transition-state theory on optB88-vdW//r²SCAN+rVV10 predicts that the reaction MoO2Cl2 → MoOCl2* + O* at a full inhibitor layer of 3-hexyne (bound by hexyne → C6H9* + ½ H2; 3.4 per nm²) on clean W(110) (1.48 nm² cell, gas at 10 Pa) (remark: not checked against measurements; from a constrained structure, not a true saddle; the top may be a constrained point on the way into the layer; with estimated vibrations) has a log10 of net reaction events per site per second at 250 °C, disregarding competing reactions of -0.6, a log10 of net reaction events per site per second at 400 °C, disregarding competing reactions of -0.6 and a log10 of net reaction events per site per second at 550 °C, disregarding competing reactions of -0.6. transition-state theory on rev-vdW-DF2//r²SCAN+rVV10 predicts that the reaction [C2H3O2]* + Mo(cht)(CO)3 → [C2H3O2]Mo(cht)(CO)2* + CO (Mo(cht)(CO)3 = tricarbonyl(cycloheptatriene)molybdenum) at a full inhibitor layer of acetic acid (bound by AcOH + OH* → C2H3O2* + H2O; 3.4 per nm²), less one molecule per cell, on amorphous SiO2 with 4.1 OH per nm² (1.45 nm² cell, gas at 10 Pa) (remark: not checked against measurements; an unconfirmed saddle; one patch of a glass that a learned potential made; the slab has a lower form; with estimated vibrations) has a log10 of net reaction events per site per second at 150 °C, disregarding competing reactions of -13.0, a log10 of net reaction events per site per second at 250 °C, disregarding competing reactions of -10.7 and a log10 of net reaction events per site per second at 350 °C, disregarding competing reactions of -9.1. transition-state theory on rev-vdW-DF2//r²SCAN+rVV10 predicts that the reaction [C8H17S]* + Ru(tmm)(CO)3 → [C8H17S]Ru(tmm)(CO)2* + CO (Ru(tmm)(CO)3 = tricarbonyl(trimethylenemethane)ruthenium) at a full inhibitor layer of 1-octanethiol (bound by OctSH → C8H17S* + ½ H2; 6.1 per nm²) on clean Cu(111) (1.48 nm² cell, gas at 10 Pa) (remark: not checked against measurements; from a constrained structure, not a true saddle; the final products' energy is unknown; with estimated vibrations) has a log10 of net reaction events per site per second at 150 °C, disregarding competing reactions of -110.5, a log10 of net reaction events per site per second at 250 °C, disregarding competing reactions of -89.5 and a log10 of net reaction events per site per second at 350 °C, disregarding competing reactions of -75.2. transition-state theory on r²SCAN+rVV10 predicts that the reaction Ru(tmm)(CO)3 → Ru(tmm)(CO)2* + CO (Ru(tmm)(CO)3 = tricarbonyl(trimethylenemethane)ruthenium) at a full inhibitor layer of aniline (bound by aniline + OH* → C6H6N* + H2O; 4.5 per nm²) on amorphous Al2O3 with 7.2 OH per nm² (1.11 nm² cell, gas at 10 Pa) (remark: not checked against measurements; a surface atom is drawn up, over an unknown barrier; from a constrained structure, not a true saddle; one patch of a glass that a learned potential made; the final products' energy is unknown; the slab has a lower form; with estimated vibrations) has a log10 of net reaction events per site per second at 150 °C, disregarding competing reactions of -73.6, a log10 of net reaction events per site per second at 250 °C, disregarding competing reactions of -59.6 and a log10 of net reaction events per site per second at 350 °C, disregarding competing reactions of -50.1. transition-state theory on HSE06-D3(BJ)//r²SCAN+rVV10 gives the reaction MeSO3H → O3SMe* + H* (by O-H scission, opening one of the surface's Si-N bonds; MeSO3H = methanesulfonic acid) on amorphous Si3N4 with 4.3×10¹⁴ cm⁻² NH2 and 4.3×10¹⁴ cm⁻² NH (1.16 nm² cell, gas at 10 Pa) (remark: r2SCAN+rVV10 missed its lab check on sticking probabilities; a higher saddle may lie on the way; its edge-sharing tetrahedra may be unusually reactive; one patch of a glass that a learned potential made; the product can fall back, so it assumes a further step that takes 1 s; the slab has a lower form; with estimated vibrations) a log10 of net reaction events per site per second at 150 °C, disregarding competing reactions of 0.6, a log10 of net reaction events per site per second at 250 °C, disregarding competing reactions of -1.7, a log10 of net reaction events per site per second at 350 °C, disregarding competing reactions of -3.6 and a log10 of net reaction events per site per second at 450 °C, disregarding competing reactions of -5.0. transition-state theory on rev-vdW-DF2//r²SCAN+rVV10 gives the reaction Si-H* + Ru(EtCp)2 → Si-Ru(EtCp)* + EtCpH (Ru(EtCp)2 = bis(ethylcyclopentadienyl)ruthenium) at a full inhibitor layer of (dimethylamino)trimethylsilane (bound by SiMe3(NMe2) + H* → SiC3H9* + C2H7N; 3.4 per nm²) on Si(100)-(2×1), with one OH and one H on each dimer, and every OH on the same side of the row (1.18 nm² cell, gas at 10 Pa) (remark: not checked against measurements; crowded by its periodic images; from a constrained structure, not a true saddle; the final products' energy is unknown; with estimated vibrations) a log10 of net reaction events per site per second at 150 °C, disregarding competing reactions of -88.8, a log10 of net reaction events per site per second at 250 °C, disregarding competing reactions of -72.4 and a log10 of net reaction events per site per second at 350 °C, disregarding competing reactions of -61.3. transition-state theory on rev-vdW-DF2//r²SCAN+rVV10 predicts that the reaction O-H* + Hf(NMe2)4 → O-Hf(NMe2)3* + HNMe2 (Hf(NMe2)4 = tetrakis(dimethylamido)hafnium) at a full inhibitor layer of ethanethiol (bound by EtSH + OH* → C2H5S* + H2O; 3.3 per nm²) on amorphous HfO2 with 6.7 OH per 100 Å² of surface (1.19 nm² cell, gas at 10 Pa) (remark: not checked against measurements; from a constrained structure, not a true saddle; one patch of a glass that a learned potential made; with estimated vibrations) has a log10 of net reaction events per site per second at 150 °C, disregarding competing reactions of -12.5, a log10 of net reaction events per site per second at 250 °C, disregarding competing reactions of -11.1 and a log10 of net reaction events per site per second at 350 °C, disregarding competing reactions of -10.2. transition-state theory on r²SCAN+rVV10 predicts that the reaction [C4H9S]* + HfCl4 → Cl* + [C4H9S]HfCl3 at a full inhibitor layer of butanethiol (bound by BuSH → C4H9S* + ½ H2; 6.1 per nm²), less one molecule per cell, on clean Co(0001) (1.47 nm² cell, gas at 10 Pa) (remark: not checked against measurements; from a constrained structure, not a true saddle; the products lie above the transition state; the separated products may be too high; the top may be a constrained point on the way into the layer; with estimated vibrations) has a log10 of net reaction events per site per second at 150 °C, disregarding competing reactions of -7.6, a log10 of net reaction events per site per second at 250 °C, disregarding competing reactions of -5.0 and a log10 of net reaction events per site per second at 350 °C, disregarding competing reactions of -3.1. transition-state theory on r²SCAN+rVV10 predicts that the reaction BuNH2 → C4H10N* + H* (by C-H scission, with the H going to the surface's N; BuNH2 = butylamine) on bare TiN(100) (1.16 nm² cell, gas at 10 Pa) (remark: this method missed its lab check on sticking probabilities; the product can fall back, so it assumes a further step that takes 1 s; with estimated vibrations) has a log10 of net reaction events per site per second at 150 °C, disregarding competing reactions of -14.0, a log10 of net reaction events per site per second at 250 °C, disregarding competing reactions of -12.9, a log10 of net reaction events per site per second at 350 °C, disregarding competing reactions of -13.0 and a log10 of net reaction events per site per second at 450 °C, disregarding competing reactions of -13.1. transition-state theory on optB88-vdW//r²SCAN+rVV10 predicts that the reaction HfCp(NMe2)3 → C11H22HfN3* + H* (by C-H scission; HfCp(NMe2)3 = (cyclopentadienyl)tris(dimethylamido)hafnium) at a full inhibitor layer of methanethiol (bound by MeSH → CH3S* + ½ H2; 6.3 per nm²), less one molecule per cell, on bare Ru(0001) (1.57 nm² cell, gas at 10 Pa) (remark: not checked against measurements; assumes that the H is carried off; the inhibitors move aside, over an unknown barrier; with estimated vibrations) has a log10 of net reaction events per site per second at 150 °C, disregarding competing reactions of -5.0, a log10 of net reaction events per site per second at 250 °C, disregarding competing reactions of -5.4 and a log10 of net reaction events per site per second at 350 °C, disregarding competing reactions of -5.6. transition-state theory on r²SCAN+rVV10 predicts that the reaction MoCl5 → MoCl4* + Cl* at a full inhibitor layer of 1-hexene (bound by BuCHCH2 → C6H11* + ½ H2; 0.7 per nm²) on clean Mo(110) (1.54 nm² cell, gas at 10 Pa) (remark: not checked against measurements; an upper limit; other bonds change too; with estimated vibrations) has a log10 of net reaction events per site per second at 250 °C, disregarding competing reactions of 4.1, a log10 of net reaction events per site per second at 400 °C, disregarding competing reactions of 4.1 and a log10 of net reaction events per site per second at 550 °C, disregarding competing reactions of 4.0. transition-state theory on r²SCAN+rVV10 gives the reaction [C6H6N]* + Ru(tmm)(CO)3 → [C6H6N]Ru(tmm)(CO)2* + CO (Ru(tmm)(CO)3 = tricarbonyl(trimethylenemethane)ruthenium) at a full inhibitor layer of aniline (bound by aniline + OH* → C6H6N* + H2O; 2.3 per nm²), less one molecule per cell, on hydroxylated monoclinic ZrO2(-111), with 4.5 bridging OH per nm² (1.33 nm² cell, gas at 10 Pa) (remark: not checked against measurements; an unconfirmed saddle; the separated products may be too high; with estimated vibrations) a log10 of net reaction events per site per second at 150 °C, disregarding competing reactions of -13.2, a log10 of net reaction events per site per second at 250 °C, disregarding competing reactions of -10.6 and a log10 of net reaction events per site per second at 350 °C, disregarding competing reactions of -8.9.